Simulation summary

Q: What does transition-state theory on rev-vdW-DF2//r²SCAN+rVV10 give for the reaction Ru(tmm)(CO)3 → Ru(tmm)(CO)2* + CO* (Ru(tmm)(CO)3 = tricarbonyl(trimethylenemethane)ruthenium) at a full inhibitor layer of benzotriazole (bound by benzotriazole → C6H5N3*; 1.9 per nm²) on Ru (0001), bare (1.57 nm² cell, gas at 10 Pa) (remark: not checked against measurements; from a constrained structure, not a true saddle; the inhibitors move aside, over an unknown barrier; with estimated vibrations)?
A: The lg(k_rev/s⁻¹), T = 250 °C is 8.4 and the log10 of the reaction probability at 250 °C is 0.0.

Q: What does transition-state theory on HSE06-D3(BJ)//r²SCAN+rVV10 give for the reaction [C2H3O2]* + HfCl4 → Cl* + [C2H3O2]HfCl3* at a full inhibitor layer of acetic acid (bound by AcOH + OH* → C2H3O2* + H2O; 6.7 per nm²), less one molecule per cell, on amorphous HfO2 with 6.7 OH per nm² (1.19 nm² cell, gas at 10 Pa) (remark: not checked against measurements; an unconfirmed saddle; in the adsorbed product the ligand only bridges to the surface; one patch of a glass that a learned potential made; with estimated vibrations)?
A: The lg(k_rev/s⁻¹), T = 250 °C is 1.0.

Task: estimate the transition-state theory on optB88-vdW//r²SCAN+rVV10 result for the reaction MoF6 → MoF5* + F* at a full inhibitor layer of pyridine (bound by pyridine → C5H4N* + ½ H2; 4.5 per nm²) on bare TiN(100) (1.78 nm² cell, gas at 10 Pa) (remark: not checked against measurements; each molecule is taken to wait as the bound ion; from a constrained structure, not a true saddle; the top may be a constrained point on the way into the layer; with estimated vibrations).
Answer: lg(k_rev/s⁻¹), T = 400 °C 6.3

Task: estimate the transition-state theory on rev-vdW-DF2//r²SCAN+rVV10 result for the reaction O-H* + HfCp(NMe2)3 → O-Hf(C5H5)(NMe2)2* + HNMe2 (HfCp(NMe2)3 = (cyclopentadienyl)tris(dimethylamido)hafnium) at a full inhibitor layer of HCOOH (bound by HCOOH + OH* → CHO2* + H2O; 4.1 per nm²), less one molecule per cell, on amorphous SiO₂ surface with an OH density of 4.1 nm⁻² (1.45 nm² cell, gas at 10 Pa) (remark: not checked against measurements; from a constrained structure, not a true saddle; one patch of a glass that a learned potential made; other bonds change too; the slab has a lower form; with estimated vibrations).
Answer: lg(k_rev/s⁻¹), T = 250 °C 11.4 and log10 of the reaction probability at 250 °C 0.0

Q: What does transition-state theory on r²SCAN+rVV10 give for the reaction SiH(NMe2)3 → Si(NMe2)3* + H* (SiH(NMe2)3 = tris(dimethylamino)silane) at a full inhibitor layer of aniline (bound by aniline → C6H6N* + ½ H2; 2.0 per nm²) on W (110), bare (1.48 nm² cell, gas at 10 Pa) (remark: not checked against measurements; with estimated vibrations)?
A: The lg(k_rev/s⁻¹), T = 250 °C is 8.2 and the log10 of the reaction probability at 250 °C is -4.3.

Q: What does transition-state theory on r²SCAN+rVV10 give for the reaction RuO4 → RuO3* + O* on Mo(110), with half a layer of O in threefold hollows (2×1) (1.12 nm² cell, gas at 10 Pa) (remark: this method missed its lab check on sticking probabilities; a higher saddle may lie on the way; other bonds change too)?
A: The lg(k_rev/s⁻¹), T = 250 °C is 11.2.